Calculated properties

Hf6AlGaN (P3m1)
functional: DFT-HSE06
formation energy: -0.6 eV per atom

FeTi2Si2 (P4/mbm)
functional: SevenNet-0 (machine-learned potential)
formation energy: -0.8 eV per atom

Y2ScIrIn3Sn2 (Amm2)
functional: DFT (LDA)
remark: doubtful: it includes the strain energy of another functional's geometry
formation energy: -0.7 eV per atom

MgSc3Pt2 (P4/mmm)
functional: DFT-r2SCAN
formation energy: -0.9 eV per atom